Computed values

## RbCoCrF6 (F-43m), transition: Curie
r²SCAN linear response results
mean-field Curie temperature by linear response: 148 K
Curie-Weiss temperature by linear response: 148 K
magnon bandwidth by linear response: 52 meV
spin-wave stiffness by linear response: 62 meV Å²

## NiPtO2 (R-3m), transition: Curie
r²SCAN linear response, mean field results
mean-field Curie temperature by linear response: 496 K

## Sm3Fe4ThO12 (P1), transition: Curie
r²SCAN+U linear response results
mean-field Curie temperature by linear response: 598 K
Curie-Weiss temperature by linear response: -545 K
magnon bandwidth by linear response: 77 meV

## KNiCrF6 (F-43m), transition: Curie
PBE+U linear response, mean field results
mean-field Curie temperature by linear response: 179 K

## YMn3CoB (P6/mmm), transition: Curie
r²SCAN linear response, mean field results
mean-field Curie temperature by linear response: 1181 K

## CsFeO2 (P63mc), transition: Curie
r²SCAN linear response, mean field results
mean-field Curie temperature by linear response: 1661 K

## Cs3CoFeO5 (Pm), transition: Curie
r²SCAN linear response, mean field results
mean-field Curie temperature by linear response: 1509 K

## ScHfFe4 (F-43m), transition: Curie
PBE linear response, mean field results
mean-field Curie temperature by linear response: 1143 K